DFT results

Compound & System & Theory & Remark & Result \\
\hline
amorphous SiO2 with 4.1 OH per nm² & C atom (in C3H9OSi; bonded to 3 H and O) of the adsorbed product of the step O-H* + SiMe3(OMe) → O-SiMe2(OMe)* + CH4, coverage 0.69 per nm² & HSE06 ΔSCF on r2SCAN+rVV10 geometries & not checked against measurements; one small patch, and a learned potential made the glass; the surface is metastable, as it has a lower form; the product may have lower forms & core-level C 1s binding-energy shift (relative to C bonded to 3 H and O in gaseous SiMe3(OMe)) 0.09 eV \\
amorphous HfO$_2$ bearing 6.7 OH groups per square nanometer & C atom (bonded to 3 H and Si; one of 2 alike) of intact adsorbed SiMe2(NMe2)2, coverage 0.84 per nm² & r2SCAN ΔSCF on r2SCAN+rVV10 geometries & not checked against measurements; one small patch, and a learned potential made the glass & C 1s XPS chemical shift vs. C bonded to 3 H and one Si in gas-phase BDMADMS -0.92 eV; initial-state component of the C 1s chemical shift with respect to C with one Si and 3 H neighbours in bis(dimethylamino)dimethylsilane vapour 0.19 eV; ΔE$_{final}$(C 1s) (screening part of the BE shift, vs C bonded to 3 H and Si in gas-phase SiMe2(NMe2)2) -1.11 eV \\
bare (110) face of RuAl & C atom (bonded to 3 H and O) of intact adsorbed SiMe3(OMe), coverage 1.00 per nm² & PBEsol ΔSCF on r2SCAN+rVV10 geometries & not checked against measurements; at best metastable, as a reacted form is lower & core-level C 1s binding-energy shift (relative to C bonded to 3 H and O in gaseous SiMe3(OMe), after adding the adsorbate-free surface's work function) -1.06 eV \\
Ru(0001), with a quarter layer of O in hcp hollows (2×2) & C atom (in CH3; bonded to 3 H, and to Ru of the surface; one of 2 alike) of reacted InMe3 (split into CH3In (on Ru) and 2 × CH3 (on Ru)), coverage 0.99 per nm² & r2SCAN ΔSCF on r2SCAN+rVV10 geometries & not checked against measurements; other products may be lower & C 1s binding energy shift with respect to C bound to 3 H and one In in gaseous trimethylindium after addition of the adsorbate-free substrate's work function -1.58 eV; initial-state part of the C 1s shift (relative to C bonded to 3 H and In in gaseous InMe3, after adding the adsorbate-free surface's work function) 1.06 eV; final-state (screening) part of the C 1s shift (relative to C bonded to 3 H and In in gaseous InMe3, after adding the adsorbate-free surface's work function) -2.64 eV \\
adsorbate-free Mo(110) & C atom (in C2H5; bonded to 2 H and C, and to 3 Mo of the surface) of the adsorbed product of the step ZnEt2 → ZnEt* + Et*, coverage 0.89 per nm² & PBEsol ΔSCF on r2SCAN+rVV10 geometries & not checked against measurements; the product may have lower forms & binding-energy shift of the C 1s XPS peak, vacuum-referenced by adding the adsorbate-free surface's work function, relative to C attached to 3 H and one C in gas-phase ZnEt2 -0.97 eV \\
bare Si(100), with buckled dimers (p(2×2)) & C atom (in C2F3O2; bonded to 2 O and C, and to Si of the surface) of reacted CF3COOH (split into C2F3O2 (on Si) and H (on Si)), coverage 0.85 per nm² & HSE06 ΔSCF on r2SCAN+rVV10 geometries & not checked against measurements; other products may be lower & C 1s binding energy shift relative to C bonded to 2 O and C in gas-phase CF$_3$COOH -4.47 eV \\